Computed values

formula, case, functional, remark, initial-state chemical shift of the O 1s binding energy from its mean in the defect-free film [eV], initial-state oxygen 1s core-electron binding energy minus that of the same atom without the defect [eV]
amorphous InGaZnO4, "O atom (bonded to 1 In, 1 Ga and 1 Zn; 2.80 Å from the defect) at an O vacancy (charge 0; the missing O was bonded to 1 In, 1 Ga and 2 Zn; nearest metals In at 1.7 Å, Zn at 1.9 Å, Zn at 2.1 Å, Ga at 2.6 Å and In at 3.3 Å)", DFT-r2SCAN, not checked against measurements; a learned potential made the glass; with the core hole its sign may differ, 0.23, 0.23